Al at infinite dilution in YNiGa2 (space group Cmcm) was studied in DFT-r2SCAN (remark: it replaces Ga; with a chemical potential of -0.81 eV for the replaced atom), where its solution energy relative to the elemental solute equals -0.78 eV.
Within DFT-r2SCAN, Ga at infinite dilution in C49 titanium disilicide (remark: it replaces Si; with a chemical potential of -0.05 eV for the replaced atom) is found to have a solution energy relative to the elemental solute of -0.08 eV.
Nb at infinite dilution in ErCu4Al8 (space group I4/mmm) was studied in DFT-r2SCAN (remark: it replaces Al; with a chemical potential of -0.06 eV for the replaced atom), where its solution energy relative to the elemental solute equals 0.19 eV.
Co at infinite dilution in Ti3O (space group P-31c) was studied in DFT-r2SCAN (remark: it replaces Ti; with a chemical potential of -0.14 eV for the replaced atom), where its solution energy relative to the elemental solute equals 1.45 eV.
A dilute P solute in TbRhZn (space group Pnma) was studied in DFT-r2SCAN (remark: it replaces Rh; with a chemical potential of -1.45 eV for the replaced atom), where its solution energy relative to the elemental solute equals -2.14 eV.
Within DFT-r2SCAN, Si at infinite dilution in BaAu2 (space group P6/mmm) (remark: it replaces Au; with a chemical potential of -0.87 eV for the replaced atom) is found to have a solution energy relative to the elemental solute of 0.01 eV.
Within DFT-r2SCAN, a dilute Te solute in HfNi4P2 (space group P42/mnm) (remark: it replaces P; with a chemical potential of -1.81 eV for the replaced atom) is found to have a solution energy relative to the elemental solute of 1.12 eV.
Within DFT-r2SCAN, a dilute Mo solute in Cu3Sn (space group P63/mmc) (remark: it replaces Cu; with a chemical potential of 0.0 eV for the replaced atom) is found to have a solution energy relative to the elemental solute of 1.41 eV.